Calculated properties

1. Ca2GePd2 (space group Fdd2, no. 43): GGA-PBEsol calculated band gap 0.00 eV
2. Ag2CoCu (space group C2/m, no. 12): SevenNet-0 (machine-learned potential) formation energy 0.33 eV/atom
3. CCrN3Ti3(010) surface (space group Cm, no. 8), 7.5 Å film: GGA-PBEsol work function 3.70 eV
4. AlN (space group I4/mmm, no. 139), neutral point defect N_i, under -2% of biaxial strain in the (001) plane, 32-atom cell, N-rich: GGA-PBE (remark: doubtful) formation energy 6.39 eV